## CH<sub>2</sub>OH adsorbed on θ-CuAl<sub>2</sub>(101) (Al/Cu-terminated)
rev-vdW-DF2 results
nearest surface Al distance from adsorbate C: 2.04 angstrom
nearest surface Al distance from adsorbate O: 2.01 angstrom
d(C–H) in the adsorbate: 1.10 angstrom
d(C–O) in the adsorbate: 1.50 angstrom
d(O–H) in the adsorbate: 0.99 angstrom